Computed values

ordered Ba₀.₁₈₇₅Sr₀.₈₁₂₅ (Amm2, no. 38)
functional: r²SCAN
minimum Sr–Sr interatomic distance: 4.15 angstrom
closest Ba–Sr contact distance: 4.21 angstrom

Ba₂Sr₈Ni (P-1, no. 2)
functional: r²SCAN
V/N: 53.4 A^3/atom

YRuP (Pnma, no. 62)
functional: r²SCAN
ω_p: 2.12 eV
rms Fermi velocity ⟨v_F²⟩^(1/2): 2.77 ×10⁵ m/s
ρ_0λ product: 32.3 ×10⁻¹⁶ Ω m²
minimum unscreened plasma frequency: 1.71 eV
ω_p,max: 2.30 eV
figure of merit ρλ along the optimal transport axis: 26.6 ×10⁻¹⁶ Ω m²

Sc₄Pd₄Pt₅ (I4/m, no. 87)
functional: r²SCAN
ε″ (interband, 3 eV): 16
ε″ (interband, 5 eV): 10